With r2SCAN, we obtain for La2Cu7AgSi4 (Cm) a crystal density of 7.020 g/cm³, a mean NN distance of 2.493 angstrom, an a-axis lattice constant of 8.325 angstrom, a b of 8.459 angstrom, a lattice parameter c of 6.666 angstrom and a β (conventional cell) of 108.2 degrees.
Calculations on monoclinic ordered PbS0.25Se0.75(100) surface (P2_1/m, monoclinic) (8.6 Å thick) with HISS yield an ionisation energy of 5.14 eV.
With PBEsol+D3(BJ), we obtain for a neutral As-on-P antisite (site 3 of 4) in trigonal Ga6P4AsSb (P3m1, trigonal) (pure-element reservoirs, 36-atom supercell) (remark: doubtful: it includes the strain energy of another functional's geometry) an E_form of 0.09 eV.
Calculations on tetragonal YCuAs2(100) surface (I4/mmm, tetragonal) (3.9 Å thick) with PBEsol yield an E_vac − EF of 4.27 eV.
Calculations on tetragonal Ba3Sr4(101) surface (I4/mmm, tetragonal) (9.5 Å thick) with HSE06 yield an E_vac − EF of 2.45 eV.
Calculations on the neutral Ni vacancy (site 2 of 3) in tetragonal La2Ni3P4 (P-4m2, tetragonal) (pure-element reservoirs, 36-atom supercell) with r2SCAN yield an E_form of 0.90 eV.
With HSE06, we obtain for the neutral In vacancy (site 1 of 3) in monoclinic ordered Sc0.125In0.75Al0.125N (C2/m, monoclinic) (pure-element reservoirs, 32-atom supercell) (remark: doubtful: it includes the strain energy of another functional's geometry) an E_form of 5.85 eV.
Calculations on Hf2ZrTiAsS7 (P1) (far pair) with rVV10 yield a binding energy Eb of the defect pair (negative for attraction) of -0.446 eV.
Calculations on tetragonal Ti2MoNi (P4/mmm, tetragonal) with HSE06 (remark: doubtful) yield a mean Fermi velocity ⟨vF⟩ of 4.350 10⁵ m/s.
With HSE06+D3, we obtain for a sheet of Cu2ZrS3 (P21/m) (2 layers) (remark: doubtful: the cells may differ in a second way, such as a distortion that only some of them made, so their differences needn't come from the stated change) a mean NN distance of 2.326 angstrom, a thickness between the outermost atoms of 8.502 angstrom and a mean interlayer d-spacing of 5.259 angstrom.
With HSE06, we obtain for In substituting for Sn in Na2SnBr4 (Cmmm) (1 in 4) a substitution energy of 0.30 eV.
Calculations on substitutional Hf on the Y site in orthorhombic Y2Pt3CuGa4 (C222, orthorhombic) (site fraction 1/6) with HSE06 yield a substitution energy of 1.52 eV.
With HLE16, we obtain for orthorhombic RbCuZnS2 (Cmme, orthorhombic) an electron effective mass of 0.45 m_e.
Calculations on a neutral Al-on-Ga antisite (site 1 of 2) in Ga3AlN4 (I-42m) (32-atom cell, from the pure elements) with HSE06 (remark: doubtful: it includes the strain energy of another functional's geometry) yield an E_form of -1.85 eV.
Calculations on CaSr3Ni (Fmm2) with optB86b-vdW yield an average DOS within approximately ±0.4 eV of the Fermi level of 0.701 states/eV per atom.
Calculations on the neutral Hf vacancy (site 1 of 3) in rhombohedral Hf3TiNbN5 (R3m, rhombohedral) (pure-element reservoirs, 40-atom supercell) with AM05 (remark: doubtful: it includes the strain energy of another functional's geometry) yield an E_form of 2.80 eV.
With PBEsol, we obtain for monoclinic Sc2Mo2C3(001) surface (C2/m, monoclinic) (15.5 Å thick) an E_surf of 2.21 J m-2.
Calculations on substitutional Re on the Sn site in ζ′-Au5Sn (site fraction 1/4) with HSE06 (remark: doubtful) yield a substitution energy of 3.44 eV.
With BLYP, we obtain for trigonal Li2UN2 (P-3m1, trigonal) an average DOS within approximately ±0.4 eV of the Fermi level of 0.792 states/eV per atom, an electron spin polarization in an energy window around EF of 55.23 % and a maximum site-projected spin moment of 1.741 μ_B.
Calculations on monoclinic CuAgGe2P2S2 (Pm, monoclinic) with r²SCAN+SOC yield a theoretical electronic band gap of 0.00 eV.
Calculations on a neutral W-on-Ta antisite (site 1 of 2) in a sheet of Ta2WMo2S10 (pure-element reservoirs, 30-atom supercell) with PET-OMat-S (machine-learned potential) yield an E_form of 0.60 eV.
Calculations on Si substituting for Sn in Pt6PdSn (P4/mmm) (1 in 4) with r2SCAN yield an average DOS within approximately ±0.4 eV of the Fermi level of 0.924 states/eV per atom.
With r2SCAN, we obtain for cubic Y2Pd6B (Fm-3m, cubic) an average DOS within approximately ±0.4 eV of the Fermi level of 0.401 states/eV per atom.
Calculations on the neutral F vacancy in a sheet of ZrF4 (cell size N_atoms = 40) with r2SCAN yield an electron affinity (EA) of 3.80 eV.